Task: estimate the PBE0-D3(BJ)//ωB97X-D3(BJ) result for the gas-phase ion-pair formation e⁻ + BaMe2 → BaMe⁺ + CH3⁻ + e⁻ (remark: not checked against measurements).
Answer: 0 K thermochemical threshold energy 6.71 eV

Q: What does harmonic transition-state theory on optB88-vdW//rev-vdW-DF2 give for the surface reaction CH3_ads → CH2_ads + H_ads on IrAl(110), Al/Ir termination (remark: the same calculation in rev-vdW-DF2 missed its lab check on barriers)?
A: The 200 °C forward rate constant, log10(k/s⁻¹) is 6.6, the 300 °C forward rate constant, log10(k/s⁻¹) is 7.6, the 400 °C forward rate constant, log10(k/s⁻¹) is 8.2 and the base-10 logarithm of the per-site reverse rate constant in s⁻¹ at 300 °C and unit coverages is 7.9.

Task: estimate the rev-vdW-DF2 result for an ordered monolayer of the carboxylic acid C7H6O2 (R-COOH → RCOO* + H*, R = phenyl, H* on a surface anion) on bare anatase TiO2(101) (3.45 molecules per nm², 2 per cell) (remark: not checked against measurements).
Answer: energy of reaction per attached molecule starting from the unfunctionalised substrate and the gas (negative if downhill) -1.55 eV and SAM formation energy per area vs the unfunctionalized surface and gas-phase precursor (favorable when negative) -5.4 eV/nm²

Task: estimate the r2SCAN+rVV10 result for the band of the bend of SiH bonded to three Si (2 modes per cell) at the reacting site after the step SiH3Cl(g) → SiH2Cl* + H* (at the two atoms of one dimer (bare Si and bare Si)) on adsorbate-free Si(001)-(2x1) (cell covering 2.4 square nanometres) (remark: the product may have lower forms).
Answer: mean harmonic wavenumber weighted by IR intensity 616 1/cm and harmonic wavenumber with deuterium substituted for hydrogen 462 1/cm

Task: estimate the HSE06 hybrid DFT result for TiLa3Sb5 [P63/mcm] (geometry optimized at the r²SCAN level) (remark: without dispersion, so weakly bound layers or chains may lie too far apart).
Answer: mean Fermi velocity vF 7.39 ×10⁵ m/s

Task: estimate the r2SCAN meta-GGA result for SiC [P63mc] (4H polytype, in shear on (11-22) along [11-2-3], other stresses relaxed).
Answer: relative volume change at 1.4% shear strain 0.0 %, relative volume change at 3.5% shear strain 0.0 %, relative volume change at 7% shear strain 0.0 %, relative volume change at 10.5% shear strain 0.0 %, relative volume change at 14% shear strain 0.2 % and relative volume change at 17.5% shear strain 0.3 %

Q: What does transition-state theory on optB88-vdW//r2SCAN+rVV10 give for H2 adsorbed on a full inhibitor layer of benzenethiol (bound by PhSH + OH* → C6H5S* + H2O; 2.7 per nm²) on amorphous Al2O3 surface with an OH density of 7.2 nm⁻² (10 Pa gas pressure, 1.11 nm² cell) (remark: r2SCAN+rVV10 missed its lab check on layers' densities and losses; includes a surface proton's move; one patch of a glass that a learned potential made; the reference surface relaxed to a lower form; the slab has a lower form)?
A: The log10 θeq of the intact molecule at 250 °C, neglecting reactions is -8.5.

Q: What does LAK ΔSCF on r2SCAN geometries give for a Hf atom (bonded to 4 O at 2.04 to 2.27 Å and 1 N at 2.27 Å; 2.4 Å into the monoclinic HfO2(001) from the electrode's outer plane) in a stack of TaN–monoclinic HfO2–TaN junction with all three layers (001)-oriented (remark: atoms' shifts narrowly missed their lab check; one small model of the interface; the stack has a lower, rebuilt form; a final state screened by an electron from the metal, up to 1 eV under the poorly screened one; the oxide's binding energies are probably too high)?
A: The Hf 4f chemical shift with respect to HfF4 vapour (solid's binding energy from the Fermi level, vapour's from the vacuum level) is -8.22 eV.

Task: estimate the ωB97M-V/SMD//B3LYP-D4 result for the aqueous cleavage of the Si-N bond of Si(NH2)3-NHSiH3 (a cluster model of silicon nitride) by HF with H3PO4 (3 further explicit waters, etchant at 1 mol/L, its parts already together, an alternative to the lowest path found, associative path) (remark: this method missed its lab check; the vibrations don't confirm a saddle; ωB97M-V's Si-N barriers are far below those from measured etch rates).
Answer: largest free energy barrier at 25 °C measured from the reactants or any preceding minimum 103.0 kJ/mol

Task: estimate the DFT-LDA result for TiO2 in the rutile structure with Si occupying 1 of the Ti sites in 8 formula units ((101) film coherently strained to IrO2, space group P-1, ideal rutile axes, single domain, T = 0 K, constant strain) (remark: the same calculation in r2SCAN+rVV10 missed its lab check; undoped rutile TiO2 comes out much too soft).
Answer: relative permittivity normal to the film between −1 and +1 MV/cm 110, field-induced polarization perpendicular to the film at 1 MV/cm 9.69 μC cm⁻² and stored energy density U (E = 1 MV/cm, out of plane) 4.74 J/cm³

Q: What does DFT-LDA give for polar Pca2₁ HfO2 containing La on 6.25% of cation sites together with compensating O-site vacancies on 1.56% of O sites (Hf30La2O63 SQS (one configuration), (111) film, in-plane strain -3% biaxial, single domain, long axis labelled 1, polarization axis labelled 3 with its sense taken from the fluorite parent) (remark: not checked against measurements)?
A: The stress-form piezoelectric constant (e33) is -2.15 C m⁻², the stress-form piezoelectric constant (e31) is -0.70 C m⁻², the stress-form piezoelectric constant (e32) is -1.75 C m⁻², the stress-form piezoelectric constant (e15) is 0.10 C m⁻² and the stress-form piezoelectric constant (e24) is 0.89 C m⁻².

Q: What does optB88-vdW//r2SCAN+rVV10 give for an inhibitor layer of trimethoxy(propyl)silane (bound by Si(nPr)(OMe)3 → SiC6H15O3* + ½ H2) on bare Ru(0001) (1.57 nm² cell) (remark: r2SCAN+rVV10 missed its lab check on layers' densities and losses)?
A: The reaction energy per additional molecule on increasing the coverage from 0 to 0.6 nm⁻² is -1.39 eV, the reaction energy per additional molecule on increasing the coverage from 0.6 to 1.3 nm⁻² is -1.18 eV, the reaction energy per additional molecule on increasing the coverage from 1.3 to 1.9 nm⁻² is -0.98 eV and the reaction energy per additional molecule on increasing the coverage from 1.9 to 2.5 nm⁻² is 0.70 eV.